Calculated properties

With AMSET (on r²SCAN's bands), we obtain for tetragonal Se2Zn (space group P-42_1m) (light: sun, lifetime: 1, gap: HSE06, bands: semilocal) a μe in the photovoltaic cell of 111.6 cm²/Vs and a hole mobility in the cell of 51.6 cm²/Vs. With r²SCAN with the coupling to phonons, we obtain for rhombohedral C2NbZr (space group R-3m) a γ (r2SCAN) of 4.67 mJ/(mol K²). Calculations on cubic BaMgO6SrTe (space group F-43m) with the RPA on formation and cohesion (on r²SCAN's orbitals) yield a random-phase-approximation (RPA) formation energy of -2.59 eV/atom and a cohesive energy in the random-phase approximation of 4.75 eV/atom. Measurements on VB (Cmcm) find a formation enthalpy of -138.49 kJ/mol, or -0.71768 eV/atom (298 K). With r2SCAN meta-GGA, we obtain for CrB-type VB (space group Cmcm) an E_form of -0.92 eV/atom. With r2SCAN meta-GGA, we obtain for the (11-1) surface of Cd2Ge2As3P (space group C2) a specific surface energy of 0.61 J/m2. Calculations on orthorhombic LaO3 (space group Cmcm) with r2SCAN meta-GGA (remark: the magnetic order is undecided) yield a magnetization M of 0.00 μ_B/atom. Calculations on Na2ZnSn3 (space group Cm) (temperature: 300, bands: hse06, doping: 20) with r²SCAN's bands fitted to HSE06's (with spin-orbit coupling) yield a bandgap of the input band structure (HSE06 with spin-orbit coupling, negative if the bands overlap) of -1.00 eV. With r2SCAN meta-GGA, we obtain for CaTiTeO6 (space group P312) a magnetization M of 0.00 μ_B/atom. With r2SCAN meta-GGA, we obtain for monoclinic Nb3NiSi3 (space group C2/m) an E_form of -0.69 eV/atom. With r²SCAN+U, we obtain for triclinic F11Li4OV3 (space group P1) an E_form of -3.12 eV/atom. Calculations on cubic CaPd7 (space group Fm-3m) with MS2 yield a mean atomic volume of 15.5 Å3/atom. As measured, AsLi (P21/c) has a density of 3.77 g/cm³ (monoclinic, X-ray). With r2SCAN meta-GGA, we obtain for monoclinic AsLi (space group P2_1/c) a density of 3.76 g/cm3, an E_compound − E_competing phases of -7 meV atom⁻¹ and a cohesive energy (E_coh) of 2.80 eV/atom.